First-principles data

formula & space group & theory & result \\
\hline
Sc4Ru2Zn & R-3m & r²SCAN & ħω_p 3.66 eV; r.m.s. Fermi speed 3.72 ×10⁵ m/s; bulk resistivity × electron mean free path 14.5 ×10⁻¹⁶ Ω m²; smallest principal plasma frequency 3.30 eV; maximum plasma frequency 3.82 eV; product of resistivity and electron mean free path along the most favourable axis 13.4 ×10⁻¹⁶ Ω m² \\
tetragonal Fe8Ni & I4/mmm & r²SCAN & ħω_p 6.03 eV; r.m.s. Fermi speed 6.43 ×10⁵ m/s; bulk resistivity × electron mean free path 10.6 ×10⁻¹⁶ Ω m²; smallest principal plasma frequency 5.95 eV; maximum plasma frequency 6.19 eV; product of resistivity and electron mean free path along the most favourable axis 9.08 ×10⁻¹⁶ Ω m² \\
monoclinic MnTe3Y & P2_1/m & r2SCAN+rVV10 & ħω_p 1.69 eV; r.m.s. Fermi speed 2.94 ×10⁵ m/s; bulk resistivity × electron mean free path 56.6 ×10⁻¹⁶ Ω m²; smallest principal plasma frequency 1.36 eV; maximum plasma frequency 1.90 eV; product of resistivity and electron mean free path along the most favourable axis 46.1 ×10⁻¹⁶ Ω m² \\
monoclinic Ba2Rh2Sn3 & C2/m & r²SCAN & ħω_p 3.34 eV; r.m.s. Fermi speed 5.20 ×10⁵ m/s; bulk resistivity × electron mean free path 24.5 ×10⁻¹⁶ Ω m²; smallest principal plasma frequency 2.86 eV; maximum plasma frequency 4.08 eV; product of resistivity and electron mean free path along the most favourable axis 17.2 ×10⁻¹⁶ Ω m² \\
orthorhombic Cu6Pd5Zn & Immm & r²SCAN & ħω_p 5.50 eV; r.m.s. Fermi speed 7.21 ×10⁵ m/s; bulk resistivity × electron mean free path 12.4 ×10⁻¹⁶ Ω m²; smallest principal plasma frequency 5.19 eV; maximum plasma frequency 5.91 eV; product of resistivity and electron mean free path along the most favourable axis 10.9 ×10⁻¹⁶ Ω m² \\
hexagonal ScSn2YZn2 & P6_3/mmc & r²SCAN & ħω_p 2.30 eV; r.m.s. Fermi speed 5.24 ×10⁵ m/s; bulk resistivity × electron mean free path 50.0 ×10⁻¹⁶ Ω m²; smallest principal plasma frequency 1.71 eV; maximum plasma frequency 2.54 eV; product of resistivity and electron mean free path along the most favourable axis 41.3 ×10⁻¹⁶ Ω m² \\
PdCrS2 & P63/mmc & r²SCAN & ħω_p 2.56 eV; r.m.s. Fermi speed 2.96 ×10⁵ m/s; bulk resistivity × electron mean free path 23.4 ×10⁻¹⁶ Ω m²; smallest principal plasma frequency 1.89 eV; maximum plasma frequency 2.84 eV; product of resistivity and electron mean free path along the most favourable axis 19.3 ×10⁻¹⁶ Ω m² \\
triclinic Ni2RhTe4 & P-1 & r²SCAN & ħω_p 2.98 eV; r.m.s. Fermi speed 4.07 ×10⁵ m/s; bulk resistivity × electron mean free path 24.0 ×10⁻¹⁶ Ω m²; smallest principal plasma frequency 2.49 eV; maximum plasma frequency 3.42 eV; product of resistivity and electron mean free path along the most favourable axis 19.1 ×10⁻¹⁶ Ω m² \\
hexagonal Ba3N3Rh & P6_3/m & r²SCAN & ħω_p 1.85 eV; r.m.s. Fermi speed 2.44 ×10⁵ m/s; bulk resistivity × electron mean free path 42.2 ×10⁻¹⁶ Ω m²; smallest principal plasma frequency 0.43 eV; maximum plasma frequency 3.15 eV; product of resistivity and electron mean free path along the most favourable axis 15.2 ×10⁻¹⁶ Ω m² \\
BaZnGa2Ge & Imm2 & r²SCAN & ħω_p 3.40 eV; r.m.s. Fermi speed 6.87 ×10⁵ m/s; bulk resistivity × electron mean free path 31.4 ×10⁻¹⁶ Ω m²; smallest principal plasma frequency 2.69 eV; maximum plasma frequency 3.97 eV; product of resistivity and electron mean free path along the most favourable axis 24.0 ×10⁻¹⁶ Ω m² \\
monoclinic Pt7Si4Y3 & C2/m & r²SCAN & ħω_p 2.88 eV; r.m.s. Fermi speed 4.10 ×10⁵ m/s; bulk resistivity × electron mean free path 25.5 ×10⁻¹⁶ Ω m²; smallest principal plasma frequency 2.34 eV; maximum plasma frequency 3.38 eV; product of resistivity and electron mean free path along the most favourable axis 17.6 ×10⁻¹⁶ Ω m² \\
tetragonal Al4La2MgPt3 & P-4m2 & r²SCAN & ħω_p 3.99 eV; r.m.s. Fermi speed 4.39 ×10⁵ m/s; bulk resistivity × electron mean free path 14.7 ×10⁻¹⁶ Ω m²; smallest principal plasma frequency 2.21 eV; maximum plasma frequency 4.63 eV; product of resistivity and electron mean free path along the most favourable axis 11.0 ×10⁻¹⁶ Ω m² \\
orthorhombic Ag2Pd2Y3 & Cmmm & r²SCAN & ħω_p 4.15 eV; r.m.s. Fermi speed 4.83 ×10⁵ m/s; bulk resistivity × electron mean free path 14.9 ×10⁻¹⁶ Ω m²; smallest principal plasma frequency 3.55 eV; maximum plasma frequency 4.62 eV; product of resistivity and electron mean free path along the most favourable axis 12.0 ×10⁻¹⁶ Ω m² \\
Th2TlH4 & I4/mcm & r²SCAN & ħω_p 3.24 eV; r.m.s. Fermi speed 5.70 ×10⁵ m/s; bulk resistivity × electron mean free path 28.7 ×10⁻¹⁶ Ω m²; smallest principal plasma frequency 2.73 eV; maximum plasma frequency 4.08 eV; product of resistivity and electron mean free path along the most favourable axis 22.1 ×10⁻¹⁶ Ω m² \\
monoclinic CLu2Os2Si2 & C2/m & r²SCAN & ħω_p 2.73 eV; r.m.s. Fermi speed 4.19 ×10⁵ m/s; bulk resistivity × electron mean free path 31.0 ×10⁻¹⁶ Ω m²; smallest principal plasma frequency 2.46 eV; maximum plasma frequency 2.93 eV; product of resistivity and electron mean free path along the most favourable axis 29.4 ×10⁻¹⁶ Ω m² \\
La3SbP & Pnma & r2SCAN+rVV10 & ħω_p 1.54 eV; r.m.s. Fermi speed 2.35 ×10⁵ m/s; bulk resistivity × electron mean free path 52.8 ×10⁻¹⁶ Ω m²; smallest principal plasma frequency 1.07 eV; maximum plasma frequency 1.83 eV; product of resistivity and electron mean free path along the most favourable axis 38.6 ×10⁻¹⁶ Ω m² \\
tetragonal Ga2NiRhSr & I-4m2 & r²SCAN & ħω_p 4.17 eV; r.m.s. Fermi speed 6.41 ×10⁵ m/s; bulk resistivity × electron mean free path 19.1 ×10⁻¹⁶ Ω m²; smallest principal plasma frequency 3.62 eV; maximum plasma frequency 5.10 eV; product of resistivity and electron mean free path along the most favourable axis 13.6 ×10⁻¹⁶ Ω m² \\
tetragonal BaCu6Si2 & P4/mmm & r²SCAN & ħω_p 5.00 eV; r.m.s. Fermi speed 6.67 ×10⁵ m/s; bulk resistivity × electron mean free path 13.6 ×10⁻¹⁶ Ω m²; smallest principal plasma frequency 3.09 eV; maximum plasma frequency 5.72 eV; product of resistivity and electron mean free path along the most favourable axis 10.4 ×10⁻¹⁶ Ω m² \\
cubic GaMg3Ni2 & Fd-3m & r²SCAN & ħω_p 4.21 eV; r.m.s. Fermi speed 5.25 ×10⁵ m/s; bulk resistivity × electron mean free path 15.3 ×10⁻¹⁶ Ω m² \\
orthorhombic AuN4Zr6 & Cmcm & r²SCAN & ħω_p 3.00 eV; r.m.s. Fermi speed 3.64 ×10⁵ m/s; bulk resistivity × electron mean free path 21.9 ×10⁻¹⁶ Ω m²; smallest principal plasma frequency 2.44 eV; maximum plasma frequency 3.49 eV; product of resistivity and electron mean free path along the most favourable axis 16.4 ×10⁻¹⁶ Ω m² \\
Ti2Ni2Cu2InGa & P-4m2 & r²SCAN & ħω_p 3.09 eV; r.m.s. Fermi speed 3.34 ×10⁵ m/s; bulk resistivity × electron mean free path 18.0 ×10⁻¹⁶ Ω m²; smallest principal plasma frequency 2.91 eV; maximum plasma frequency 3.18 eV; product of resistivity and electron mean free path along the most favourable axis 17.0 ×10⁻¹⁶ Ω m² \\
Tm2OsB6 & Pbam & r²SCAN & ħω_p 1.70 eV; r.m.s. Fermi speed 4.07 ×10⁵ m/s; bulk resistivity × electron mean free path 74.3 ×10⁻¹⁶ Ω m²; smallest principal plasma frequency 1.20 eV; maximum plasma frequency 1.95 eV; product of resistivity and electron mean free path along the most favourable axis 60.2 ×10⁻¹⁶ Ω m² \\
rhombohedral BiCu4P10 & R3m & r²SCAN & ħω_p 2.56 eV; r.m.s. Fermi speed 4.82 ×10⁵ m/s; bulk resistivity × electron mean free path 37.3 ×10⁻¹⁶ Ω m²; smallest principal plasma frequency 2.00 eV; maximum plasma frequency 2.80 eV; product of resistivity and electron mean free path along the most favourable axis 30.5 ×10⁻¹⁶ Ω m² \\
hexagonal Fe3Nb2Sn & P6_3/mmc & r²SCAN & ħω_p 1.70 eV; r.m.s. Fermi speed 1.71 ×10⁵ m/s; bulk resistivity × electron mean free path 31.4 ×10⁻¹⁶ Ω m²; smallest principal plasma frequency 1.64 eV; maximum plasma frequency 1.73 eV; product of resistivity and electron mean free path along the most favourable axis 30.0 ×10⁻¹⁶ Ω m² \\